DFT results

formula	space group	case	functional	substitution energy [eV]
SbU	Pm-3m, No. 221	As-on-Sb substitution, 1/16 substitution	DFT-PBEsol	-0.55